Task: estimate the r²SCAN result for Ag substituting for Co at the Σ11 (113)[1-10] symmetric tilt grain boundary in fluorite CoSi2 (one solute atom per 0.94 nm²) (remark: not checked against measurements; the host has moments that may be an artifact; the fracture surfaces are metastable).
Answer: Rice-Wang change in the work of separation per solute atom (negative if embrittling) (solute left where the cleavage finds it) -1.46 eV, change in the work of separation per area (solute left where the cleavage finds it) -0.25 J/m² and free-surface segregation energy from a substitutional site in bulk CoSi2 (negative if bound) (solute left where the cleavage finds it) -2.26 eV

Q: What does r²SCAN give for manganese at the (10-13)[1-210] symmetric tilt grain boundary in hcp ruthenium (one solute atom per 0.67 nm²) (remark: only its sign was checked against measurements; the host has moments that may be an artifact)?
A: The Rice-Wang change in the work of separation per solute atom (negative if embrittling) (solute at its most stable site on either fracture surface) is -0.69 eV and the change in the work of separation per area (solute at its most stable site on either fracture surface) is -0.17 J/m².

Q: What does RPBE give for Co at the Σ5 (310)[001] symmetric tilt grain boundary in fcc Cu (one solute atom per 0.81 nm²) (remark: only its sign in r2SCAN was checked against measurements)?
A: The Rice-Wang change in the work of separation per solute atom (negative if embrittling) (solute at its most stable site on either fracture surface) is -0.12 eV.

Q: What does RPBE give for Mo(C) Σ3 (112)/[1-10] symmetric tilt grain boundary, bcc Mo host with C at the boundary (one solute atom per 0.73 nm²) (remark: only its sign in r2SCAN was checked against measurements)?
A: The Rice-Wang change in the work of separation per solute atom (negative if embrittling) (solute left where the cleavage finds it) is 0.06 eV.